Simulation summary

According to r²SCAN+rVV10, a zero-bias junction of FE Hf0.5Zr0.5O2(001) (Pca2_1) with Ti-terminated TiN(111) on both sides (8 cation planes thick, ordered alloy, rock-salt TiN strained to fit the film, abrupt single-domain model, polarization counted from cubic fluorite, with 1/2 O added and 1/2 H added for each outermost cation at its top interface, polarized toward the top interface) (remark: not checked against measurements) has an out-of-plane internal field E_int in the film (positive if parallel to the polarization) of 0.3 MV/cm.